Pt$_{12}$RhIr$_2$ (space group I4/m) was studied in rSCAN (remark: doubtful: it includes the strain energy of another functional's geometry), where its enthalpy of mixing ΔH$_{mix}$ from the I4/m end members RhPt$_4$ and IrPt$_4$ equals -1.266 meV atom⁻¹.